Calculated properties

Within transition-state theory on rev-vdW-DF2//r²SCAN+rVV10, the reaction RuCpEt(CO)2 → Ru(C5H5)Et(CO)* + CO (RuCpEt(CO)2 = dicarbonyl(cyclopentadienyl)(ethyl)ruthenium) at a full inhibitor layer of acetic acid (bound by AcOH + OH* → C2H3O2* + H2O; 0.7 per nm²) on methylated a-SiO2 slab modeling SiOCH, bearing 2.8 Si-CH3 groups and 1.4 OH groups per nm² (A = 1.45 nm², P = 10 Pa) (remark: not checked against measurements; from a constrained structure, not a true saddle; one patch of a glass that a learned potential made; the slab may have a lower form; with estimated vibrations) is found to have a base-10 logarithm of the per-site net rate in s⁻¹ at 150 °C, assuming no competing reactions of -22.9, a base-10 logarithm of the per-site net rate in s⁻¹ at 250 °C, assuming no competing reactions of -18.8 and a base-10 logarithm of the per-site net rate in s⁻¹ at 350 °C, assuming no competing reactions of -16.0.
Within transition-state theory on r²SCAN+rVV10, the reaction [C4H10O3P]* + Mo(cht)(CO)3 → [C4H10O3P]Mo(cht)(CO)2* + CO (Mo(cht)(CO)3 = tricarbonyl(cycloheptatriene)molybdenum) at a full inhibitor layer of butylphosphonic acid (bound by BuPO3H2 → PC4H10O3* + ½ H2; 5.6 per nm²) on clean TiN(100) (A = 1.78 nm², P = 10 Pa) (remark: not checked against measurements; a structure isn't fully relaxed; from a constrained structure, not a true saddle; the final products' energy is unknown; with estimated vibrations) is found to have a base-10 logarithm of the per-site net rate in s⁻¹ at 150 °C, assuming no competing reactions of -111.0, a base-10 logarithm of the per-site net rate in s⁻¹ at 250 °C, assuming no competing reactions of -90.4 and a base-10 logarithm of the per-site net rate in s⁻¹ at 350 °C, assuming no competing reactions of -76.4.
Within transition-state theory on r²SCAN+rVV10, the reaction BuCCH → C6H9* + H* (by C-H scission; BuCCH = 1-hexyne) on clean (110) surface of molybdenum (A = 1.12 nm², P = 10 Pa) (remark: this method missed its lab check on sticking probabilities; assumes that the H is carried off) is found to have a base-10 logarithm of the per-site net rate in s⁻¹ at 150 °C, assuming no competing reactions of 1.6, a base-10 logarithm of the per-site net rate in s⁻¹ at 250 °C, assuming no competing reactions of 3.8, a base-10 logarithm of the per-site net rate in s⁻¹ at 350 °C, assuming no competing reactions of 4.3 and a base-10 logarithm of the per-site net rate in s⁻¹ at 450 °C, assuming no competing reactions of 4.3.
The reaction [C4H7O2]* + Mo(CO)6 → [C4H7O2]Mo(CO)5* + CO at a full inhibitor layer of butanoic acid (bound by nPrCOOH + NH2* → C4H7O2* + NH3; 4.3 per nm²) on amorphous Si3N4 surface with 4.3 NH2 nm⁻² and 4.3 NH nm⁻² (A = 1.16 nm², P = 10 Pa) was studied in transition-state theory on ωB97M-V//r²SCAN+rVV10 (remark: not checked against measurements; its edge-sharing tetrahedra may be unusually reactive; one patch of a glass that a learned potential made; the slab has a lower form; with estimated vibrations), where its base-10 logarithm of the per-site net rate in s⁻¹ at 150 °C, assuming no competing reactions equals -10.2, its base-10 logarithm of the per-site net rate in s⁻¹ at 250 °C, assuming no competing reactions equals -8.3 and its base-10 logarithm of the per-site net rate in s⁻¹ at 350 °C, assuming no competing reactions equals -7.0.
The reaction O-[C3H9Si]* + Zr(NMe2)4 → O-Zr(NMe2)3* + [C3H9Si]NMe2 (Zr(NMe2)4 = tetrakis(dimethylamido)zirconium) at a full inhibitor layer of (dimethylamino)trimethylsilane (bound by SiMe3(NMe2) + H* → SiC3H9* + C2H7N; 3.0 per nm²) on hydroxylated (-111) surface of monoclinic ZrO2, with 4.5 bridging OH groups per nm² (A = 1.33 nm², P = 10 Pa) was studied in transition-state theory on ωB97M-V//r²SCAN+rVV10 (remark: not checked against measurements; a higher saddle may lie on the way; from a constrained structure, not a true saddle; with estimated vibrations), where its base-10 logarithm of the per-site net rate in s⁻¹ at 150 °C, assuming no competing reactions equals -41.3, its base-10 logarithm of the per-site net rate in s⁻¹ at 250 °C, assuming no competing reactions equals -35.0 and its base-10 logarithm of the per-site net rate in s⁻¹ at 350 °C, assuming no competing reactions equals -30.7.
Within transition-state theory on optB88-vdW//r²SCAN+rVV10, the reaction Hf(NMe2)4 → C8H23HfN4* + H* (by C-H scission; Hf(NMe2)4 = tetrakis(dimethylamido)hafnium) at a full inhibitor layer of acetic acid (bound by AcOH + OH* → C2H3O2* + H2O; 3.8 per nm²) on disordered RuO2 on Ru(0001) with an OH density of 3.8 nm⁻² (ruthenium native-oxide model) (A = 1.57 nm², P = 10 Pa) (remark: not checked against measurements; a product has no bond to the surface, and might desorb; its electronic state is in doubt; one patch of a glass that a learned potential made; the product can fall back, so it assumes a further step that takes 1 s; with estimated vibrations) is found to have a base-10 logarithm of the per-site net rate in s⁻¹ at 150 °C, assuming no competing reactions of -6.5, a base-10 logarithm of the per-site net rate in s⁻¹ at 250 °C, assuming no competing reactions of -8.7 and a base-10 logarithm of the per-site net rate in s⁻¹ at 350 °C, assuming no competing reactions of -10.3.
Within transition-state theory on optB88-vdW//r²SCAN+rVV10, the reaction Hf(NMe2)4 → C8H23HfN4* + H* (by C-H scission; Hf(NMe2)4 = tetrakis(dimethylamido)hafnium) at a full inhibitor layer of methoxytrimethylsilane (bound by SiMe3(OMe) → SiC4H11O* + ½ H2; 2.5 per nm²) on clean (0001) surface of ruthenium (A = 1.57 nm², P = 10 Pa) (remark: not checked against measurements; assumes that the H is carried off; with estimated vibrations) is found to have a base-10 logarithm of the per-site net rate in s⁻¹ at 150 °C, assuming no competing reactions of -6.7, a base-10 logarithm of the per-site net rate in s⁻¹ at 250 °C, assuming no competing reactions of -6.7 and a base-10 logarithm of the per-site net rate in s⁻¹ at 350 °C, assuming no competing reactions of -6.7.
The reaction [I]* + HfCl4 → Cl* + [I]HfCl3* at a full inhibitor layer of iodoethane (bound by EtI → C2H4* + I* + ½ H2; 2.7 per nm²), less one molecule per cell, on bare W(110) (1.48 nm² cell, gas at 10 Pa) was studied in transition-state theory on rev-vdW-DF2//r²SCAN+rVV10 (remark: not checked against measurements; the product can fall back, so it assumes a further step that takes 1 s; the reference layer relaxed to a lower form; with estimated vibrations), where its base-10 logarithm of the per-site net rate in s⁻¹ at 150 °C, assuming no competing reactions equals 3.5, its base-10 logarithm of the per-site net rate in s⁻¹ at 250 °C, assuming no competing reactions equals 2.9 and its base-10 logarithm of the per-site net rate in s⁻¹ at 350 °C, assuming no competing reactions equals 1.4.
The reaction [C2H6N]* + HfCl4 → Cl* + [C2H6N]HfCl3* at a full inhibitor layer of (dimethylamino)trimethylsilane (bound by SiMe3(NMe2) → SiC3H9* + C2H6N*; 0.8 per nm²) on bare amorphous HfO2 (1.19 nm² cell, gas at 10 Pa) was studied in transition-state theory on rev-vdW-DF2//r²SCAN+rVV10 (remark: not checked against measurements; a higher saddle may lie on the way; an upper limit; in the adsorbed product the ligand only bridges to the surface; one patch of a glass that a learned potential made; other bonds change too; with estimated vibrations), where its base-10 logarithm of the per-site net rate in s⁻¹ at 150 °C, assuming no competing reactions equals 4.2, its base-10 logarithm of the per-site net rate in s⁻¹ at 250 °C, assuming no competing reactions equals 4.1 and its base-10 logarithm of the per-site net rate in s⁻¹ at 350 °C, assuming no competing reactions equals 4.1.
Within transition-state theory on HSE06-D3(BJ)//r²SCAN+rVV10, the reaction O-H* + MoO2(acac)2 → O-MoO2(acac)* + Hacac (MoO2(acac)2 = bis(acetylacetonato)dioxomolybdenum) on amorphous TiO2 with 4.1×10¹⁴ OH/cm² (A = 1.46 nm², P = 10 Pa) (remark: r2SCAN+rVV10 missed its lab check on sticking probabilities; a lower path may exist; a lower, reacted state exists; one patch of a glass that a learned potential made; the saddle may be that of another motion; with estimated vibrations) is found to have a base-10 logarithm of the per-site net rate in s⁻¹ at 150 °C, assuming no competing reactions of 2.8, a base-10 logarithm of the per-site net rate in s⁻¹ at 250 °C, assuming no competing reactions of 4.0, a base-10 logarithm of the per-site net rate in s⁻¹ at 350 °C, assuming no competing reactions of 3.9 and a base-10 logarithm of the per-site net rate in s⁻¹ at 450 °C, assuming no competing reactions of 3.2.
The reaction Ru(tmm)(CO)3 → Ru(tmm)(CO)2* + CO* (Ru(tmm)(CO)3 = tricarbonyl(trimethylenemethane)ruthenium) at a full inhibitor layer of (dimethylamino)trimethylsilane (bound by SiMe3(NMe2) → SiC3H9* + C2H6N*; 1.3 per nm²) on clean TiSi2(001) with the C54 structure (A = 1.57 nm², P = 10 Pa) was studied in transition-state theory on optB88-vdW//r²SCAN+rVV10 (remark: not checked against measurements; from a constrained structure, not a true saddle; the inhibitors move aside, over an unknown barrier; the product can fall back, so it assumes a further step that takes 1 s; the slab has a lower form; with estimated vibrations), where its base-10 logarithm of the per-site net rate in s⁻¹ at 150 °C, assuming no competing reactions equals -3.7, its base-10 logarithm of the per-site net rate in s⁻¹ at 250 °C, assuming no competing reactions equals -5.9 and its base-10 logarithm of the per-site net rate in s⁻¹ at 350 °C, assuming no competing reactions equals -7.4.
The reaction O-H* + MoCl5 → O-MoCl4* + HCl at a full inhibitor layer of benzenethiol (bound by PhSH + OH* → C6H5S* + H2O; 2.7 per nm²) on amorphous Al2O3 with 7.2 OH per nm² (1.11 nm² cell, gas at 10 Pa) was studied in transition-state theory on optB88-vdW//r²SCAN+rVV10 (remark: not checked against measurements; from a constrained structure, not a true saddle; one patch of a glass that a learned potential made; the separated products may be too high; the slab has a lower form; with estimated vibrations), where its base-10 logarithm of the per-site net rate in s⁻¹ at 250 °C, assuming no competing reactions equals -3.3, its base-10 logarithm of the per-site net rate in s⁻¹ at 400 °C, assuming no competing reactions equals -2.3 and its base-10 logarithm of the per-site net rate in s⁻¹ at 550 °C, assuming no competing reactions equals -2.3.
The reaction Ru(tmm)(CO)3 → Ru(tmm)(CO)2* + CO (Ru(tmm)(CO)3 = tricarbonyl(trimethylenemethane)ruthenium) at a full inhibitor layer of bis(dimethylamino)dimethylsilane (bound by SiMe2(NMe2)2 + H* → SiC4H12N* + C2H7N; 3.1 per nm²), less one molecule per cell, on amorphous Ta2O5 with 4.7 OH per nm² (1.27 nm² cell, gas at 10 Pa) was studied in transition-state theory on optB88-vdW//r²SCAN+rVV10 (remark: not checked against measurements; one patch of a glass that a learned potential made; other bonds change too; the slab has a lower form; with estimated vibrations), where its base-10 logarithm of the per-site net rate in s⁻¹ at 150 °C, assuming no competing reactions equals -13.6, its base-10 logarithm of the per-site net rate in s⁻¹ at 250 °C, assuming no competing reactions equals -11.2 and its base-10 logarithm of the per-site net rate in s⁻¹ at 350 °C, assuming no competing reactions equals -9.5.
The reaction [C2F3O2]* + HfCl4 → Cl* + [C2F3O2]HfCl3* at a full inhibitor layer of CF3COOH (bound by CF3COOH → C2O2F3* + ½ H2; 6.1 per nm²) on clean (111) surface of copper (A = 1.48 nm², P = 10 Pa) was studied in transition-state theory on rev-vdW-DF2//r²SCAN+rVV10 (remark: not checked against measurements; a chelated product may be lower; from a constrained structure, not a true saddle; the top may be a constrained point on the way into the layer; with estimated vibrations), where its base-10 logarithm of the per-site net rate in s⁻¹ at 150 °C, assuming no competing reactions equals -19.6, its base-10 logarithm of the per-site net rate in s⁻¹ at 250 °C, assuming no competing reactions equals -15.8 and its base-10 logarithm of the per-site net rate in s⁻¹ at 350 °C, assuming no competing reactions equals -13.2.
Within transition-state theory on HSE06-D3(BJ)//r²SCAN+rVV10, the reaction AcOH → OAc* + H* (by O-H scission; AcOH = acetic acid) on Cu2O(100) with 5.6 bridging OH per nm² (a model of copper's native oxide) (1.43 nm² cell, gas at 10 Pa) (remark: r2SCAN+rVV10 missed its lab check on sticking probabilities; the product can fall back, so it assumes a further step that takes 1 s; with estimated vibrations) is found to have a base-10 logarithm of the per-site net rate in s⁻¹ at 150 °C, assuming no competing reactions of -8.2, a base-10 logarithm of the per-site net rate in s⁻¹ at 250 °C, assuming no competing reactions of -9.3, a base-10 logarithm of the per-site net rate in s⁻¹ at 350 °C, assuming no competing reactions of -10.0 and a base-10 logarithm of the per-site net rate in s⁻¹ at 450 °C, assuming no competing reactions of -10.5.
Within transition-state theory on rev-vdW-DF2//r²SCAN+rVV10, the reaction Ru(tmm)(CO)3 → C7H5O3Ru* + H* (by C-H scission; Ru(tmm)(CO)3 = tricarbonyl(trimethylenemethane)ruthenium) at a full inhibitor layer of (dimethylamino)trimethylsilane (bound by SiMe3(NMe2) → SiC5H14N* + ½ H2; 1.8 per nm²) on clean (111) surface of platinum (A = 1.67 nm², P = 10 Pa) (remark: not checked against measurements; other bonds change too; the inhibitors move aside, over an unknown barrier; with estimated vibrations) is found to have a base-10 logarithm of the per-site net rate in s⁻¹ at 150 °C, assuming no competing reactions of -16.5, a base-10 logarithm of the per-site net rate in s⁻¹ at 250 °C, assuming no competing reactions of -13.7 and a base-10 logarithm of the per-site net rate in s⁻¹ at 350 °C, assuming no competing reactions of -11.8.